DFT results

bare (0001) surface of α-Al$_{2}$O$_{3}$, ordered monolayer of the phosphonic acid C12H27O3P (R-PO(OH)2 → RPO3H* + H*, R = dodecyl, H* on a surface anion), 3.41 molecules per nm², 2 per cell by r²SCAN+rVV10 on rev-vdW-DF2 geometries (remark: this kind of calculation missed its lab check; such changes were mostly too negative; protons moved, so the layer isn't quite the equation's product; includes a rearrangement of the surface) => WF shift vs. uncoated substrate (flat-band vacuum-level step) -0.55 eV
cubic Nb (Im$\bar{3}$m), free-standing wire, 0.65 nm across and running along [100],, 6 atoms per repeat, 300 K, current along the wire by PBEsol on rescaled r²SCAN geometries (remark: not checked against measurements; functionals differ widely on its moments; its moments gain little, and may vanish with more k-points) => ballistic conductance at E − E$_{F}$ = -0.2 eV 7.69 G₀, ballistic conductance at E − E$_{F}$ = -0.1 eV 7.40 G₀, ballistic conductance at E − E$_{F}$ = +0.1 eV 6.37 G₀, ballistic conductance at E − E$_{F}$ = +0.2 eV 8.40 G₀
tetragonal (P42/nmc) HfO2 with Zr on 75% of the cation sites, stress-free, one quasi-random Zr24Hf8O64 cell by r²SCAN+rVV10 (remark: not checked against measurements) => orientationally averaged ε$_{∞}$ 5.02
clean (110) surface of GaAs, Cl atom (bonded to Ga of the surface) of reacted SiCl4 (split into Cl3Si (on As) and Cl (on Ga)), coverage 0.74 per nm² by r²SCAN ΔSCF on r²SCAN+rVV10 geometries (remark: its lab check passed, but had no case like this; other products may be lower) => E$_{B}$(Cl 2p3/2) (adsorbate-free surface E$_{vac}$ = 0, calibrated to one experimental line) 202.87 eV